Computed values

Crystal; Space group; Case; Functional; Remark; Result
amorphous InGaZnO4 with a surface OH density of 6.9 nm⁻²; -; "band of the bend of OH bonded to Ga and W (the highest in wavenumber of 3 such; 2 modes per cell) at the reacting site after the step O-WF5* + H2O → O-WF4(OH)* + HF (earlier: WF6 binds at O-H and loses F as HF), 1.2 nm² supercell"; PBEsol; "not checked against measurements; one small patch, and a learned potential made the glass; the product may have lower forms"; IIR per cell (E ⊥ surface) 31 km/mol
shorted Hf0.5Zr0.5O2-based FeCAP (Pca21 phase, (001) orientation) with CoSi2(001) electrodes terminated by silicon; -; 8 cation planes thick, ordered alloy, fluorite-type CoSi2 strained to fit the film, abrupt single-domain model, polarization counted from cubic fluorite, with 1/2 O added for each outermost cation at its top interface, polarized away from the top interface, planes counted from the interface that the polarization points away from; r2SCAN+rVV10; "not checked against measurements; the electrode is strained by up to 5.1%"; cation–anion polar displacement along the film normal in cation plane 7 0.24 Å
non-crystalline In–Ga–Zn oxide with [In]:[Ga]:[Zn] = 4:1:1; -; "In atom (with a share of the trapped electrons; neighbours O at 2.10, 2.14 and 2.41 Å; nearest metal Zn at 2.80 Å; 1.52 Å from the defect) at an O vacancy (charge 0; the missing O was bonded to 3 In and 2 Zn; nearest metals In at 1.5 Å, In at 2.3 Å, In at 2.4 Å, Zn at 2.4 Å and Zn at 2.5 Å)"; r²SCAN; "such values missed their lab check, which had only other elements; a learned potential made the glass"; "QCC C_Q for In-115 421 MHz; ηQ 0.51"
an N dangling bond (backed by three Ga) with added F near the interface of Al2SiO5 on GaN(0001); -; 1.2 Å into the GaN from interface 2, the N face, (000-1), of GaN against Al2SiO5; r²SCAN; "one site in one model; shallow levels aren't counted; a lower structure may be missing; the passivant doesn't stay bonded at the defect; the defect moves or rebonds away from this site; its depth differs with its charge"; "charge state with minimum formation energy at the GaN VBM -1 e; stable charge state at the CBM of GaN -2 e"
amorphous Ga-Zn-O with Ga:Zn = 2:1; -; O atom (bonded to 3 Ga at 1.82 to 1.92 Å), defect-free, melt-quenched sample 3; r2SCAN with semicore states; "such values missed their lab check; a learned potential made the glass"; ¹⁷O C_Q 5.65 MHz
MgZnSe2; P-4m2; K on Zn's site, an ordered alloy; r2SCAN+rVV10; -; "shortest K–Se bond length, q = 0 2.93 Å; off-centre displacement of the K atom at charge 0 0.42 Å"
gas-phase dissociative ionization e⁻ + Hf(EtCp)(NMe2) → Hf(EtCp) + NMe2⁺ (rearranged) + 2 e⁻; -; -; ωB97M-V//ωB97X-D3(BJ); "not checked against measurements; spin-contaminated"; Eth (thermochemical, 0 K) 9.62 eV
bare Ru(0001); -; "band of the bend of NH bonded to N and two Ru (the higher in wavenumber of 2 such; one mode per cell) at the reacting site after the step N2H4 → NHNH2* + H* (N2H4 dissociates at a bond to H), 1.0 nm² cell"; r2SCAN+rVV10; "not checked against measurements; the product may have lower forms"; IIR per cell (E ⊥ surface) 0.0 km/mol
(110)-oriented ZnF2 surface; -; ligand transfer F* + SiCl3(CH3) → Cl* + SiFCl2(CH3), which hands Cl to a top Zn atom (originally bonded to 5 F), surface unit cell of 1.65 nm²; r2SCAN+rVV10; not checked against measurements; "energy of the lowest-energy bound state located relative to the separated reactants -1.88 eV; ΔE from the most strongly bound state found to the isolated products 1.10 eV"
bare tetragonal W2N(001), of the β-Mo2N type; -; ordered monolayer of the carboxylic acid C7H6O2 (R-COOH → RCOO* + ½ H2, R = phenyl), 3.64 molecules per nm², 2 per cell; rev-vdW-DF2; "this kind of calculation missed its lab check; a carboxylate has bent over, and binds through its carbon too; a ring has leant over, and binds through its carbons"; SAM thickness (uncoated surface's top atom to molecules' top atom, H atoms excluded) 5.1 Å
Be-doped BP (F-43m, 3.12% of B sites substituted, 1.3×10²¹ cm⁻³); -; periodically doped with neutral impurities, r2SCAN cell parameters from before doping, excluding SOC; LAK on r2SCAN geometries; the same calculation in HSE06 missed its lab check; calculated energy gap change due to doping, between the band edges of host character -0.077 eV
β-Si3N4(0001) with 6.0 Si-H and 6.0 NH per nm²; -; etch step (*N)2(*NH)SiH + HF(g) + H2O(g) → (*N)2SiHF···*NH2 + H2O(g) (HF adding across the Si-N back bond (to *NH), with H2O as the proton's relay), 1.50 nm² cell; HSE06-D3(BJ)//r2SCAN+rVV10; "r2SCAN+rVV10 missed its lab check on barriers; a lower path may exist"; "barrier height ΔE‡ above the adsorbed pre-reaction complex 1.23 eV; energy of the transition state with respect to the infinitely separated reactants 0.27 eV; E(TS) − E(adsorbed products) 0.54 eV"
TaI5 adsorbed on a silicon-terminated TaSi2(10-12) slab precovered with 7.9 chlorine atoms per nm²; -; 1.53 nm² surface supercell; rev-vdW-DF2; "this method missed its lab check on clean surfaces; the surface itself rearranges; the layer rearranges into a lower form than its reference; an adsorbed state may be short-lived; may include a further rebuilding of the surface"; adsorption energy (negative values indicate binding) -0.58 eV
ZB gallium monoarsenide; -; As-vacancy-assisted migration of As-site S, path: the lowest for long-range travel, charge -2; r²SCAN; -; Em 3.13 eV
otherwise clean GaP(110) surface; -; "reaction PH3(g) + Cl* → PH2* + HCl(g) (exchange with a surface group; the molecule's H atom bonds to the surface group's Cl atom, and the rest of the molecule stays on the surface) at a surface Ga atom, H on an adjacent P atom, 1.25 nm² surface cell"; r2SCAN+rVV10; "not checked against measurements; the barrier may be largely the molecule's release from another site; the saddle may be that of another motion"; "intrinsic activation energy (adsorbed state to transition state) 1.74 eV; barrier height measured from the separated reactants 0.58 eV; E(TS) − E(adsorbed products) 0.04 eV; overall barrier for reaction and desorption, taken as the largest uphill energy difference from any earlier to any later state 2.15 eV"
substrate-free Hf0.5Zr0.5O2 film 6 cation layers thick, cut parallel to the (101) plane of the tetragonal P42/nmc crystal; -; indexed on a 3.6 × 3.6 × 5.2 Å cell, Hf and Zr in alternate planes, bare, 2 Lu for Hf and 1 O vacancy per 45 Å² cell, dopants in the outermost cation layer; r2SCAN on r2SCAN+rVV10 geometries; "not checked against measurements; the doped film is only metastable"; "E_sol, Lu from bixbyite Lu2O3, monoclinic HfO2 given off -0.525 eV per Lu; E_vac offset change vs. undoped film (dopant-side face − far face) -0.30 eV"